First-principles data

W_2/ML-MoSe2 (ML = monolayer), minimum-energy configuration found, non-reacted with the surface
functional: PBEsol
remark: the same calculation in r2SCAN+rVV10 missed its lab check; rests on an intact structure that is metastable against reacting with the surface
binding energy per atom relative to isolated adatoms (positive = bound): 1.74 eV
dissociation energy for loss of one atom as an isolated adatom: 3.49 eV
excess energy per atom relative to the bulk metal: 5.46 eV
cluster binding energy per atom with respect to atoms in vacuum (> 0 if bound): 3.69 eV

dissociation of PdF4 into PdF3 and F in the gas phase
functional: B2GP-PLYP-D3(BJ)//ωB97X-D3(BJ)
remark: not checked against measurements
ΔE_diss(0 K): 1.62 eV

Ga-doped wurtzite Al0.75Sc0.25N with Ga on 25% of cation sites, zero stress, one Al24Sc12Ga12N48 special quasirandom structure (SQS), single-domain
functional: HSE06
remark: the same calculation in r2SCAN+rVV10 missed its lab check
piezoelectric strain coefficient d33: 11.5 pm/V
piezoelectric strain coefficient d31: -4.4 pm/V
piezoelectric strain coefficient d15: -2.8 pm/V
d33,f (clamped film, along c): 7.25 pm/V

gas-phase dissociative ionization e⁻ + RuEt(CO) → Ru(CO)⁺ + C2H5 + 2 e⁻
functional: r2SCAN-D4//ωB97X-D3(BJ)
remark: not checked against measurements
minimum energy thermochemically required for the reaction at 0 K: 10.16 eV